Simulation summary

According to DD-RSH-CAM, the Br self-interstitial (Br_i) in hexagonal cesium cadmium bromide has an ε(+/0) − Ev of 2.25 eV, an Ec − ε(+/0) of 3.48 eV, an ε(0/−) − Ev of 2.51 eV and an Ec − ε(0/−) of 3.22 eV.
According to r2SCAN, the (010) surface plane of Na3Th(PO4)(P2O7) (space group P-1) (terminated by O over a half layer of Na and O) has an E − E_VBM of occupied surface states of 0.55 eV, an offset of the empty surface band minimum below the bulk CBM of 0.22 eV and an isotropic part of the surface stress tensor (positive for tension) of 1.4 N/m.